Crystal & System & Theory & Remark & Result \\
\hline
α-cristobalite SiO2(101) with 2.4 OSiMe3 and 2.4 OH per nm² & S atom (bonded to O of the surface; accepting 2 H bonds from O) of adsorbed atomic S, coverage 0.61 per nm² & r2SCAN ΔSCF on r2SCAN+rVV10 geometries & not checked against measurements; one of several forms of this termination; at best metastable, as a reacted form is lower; less sure, as electrons probably drifted into a level that the hole pulls down & S 2p3/2 binding energy shift relative to S bonded to 2 H in gas-phase H$_2$S -2.50 eV; final-state relaxation contribution to the S 2p3/2 chemical shift from sulfur bonded to 2 hydrogen atoms in the free H$_2$S molecule -2.05 eV \\
Si(100)-(2×1) with the dangling bond of every dimer atom saturated by one Cl & S atom (in Cl2S, which has no bond to the surface; bonded to 2 Cl) of reacted SOCl2 (split into Cl2S (with no bond to the surface) and O (on Si)), coverage 0.85 per nm² & HSE06 ΔSCF on r2SCAN+rVV10 geometries & not checked against measurements; other products may be lower; less sure, as electrons probably drifted into a level that the hole pulls down & S 2p3/2 core-level shift relative to S bonded to O and 2 Cl in gas-phase SOCl$_2$ -4.26 eV \\
structurally distorted (100)-oriented cubic TaN with a bare surface & S atom (in OS; bonded to O, and to Ta of the surface) of reacted SOCl2 (split into OS (on Ta) and 2 × Cl (on Ta)), coverage 0.65 per nm² & RPBE ΔSCF on r2SCAN+rVV10 geometries & not checked against measurements; the thin slab distorts; the surface is metastable, as it has a lower form; the slab is probably too thin, so it may be 0.4 eV off; other products may be lower & ΔBE(S 2p3/2) vs. S bonded to O and 2 Cl in SOCl$_2$(g) (adsorbate-free surface work function added) -8.75 eV \\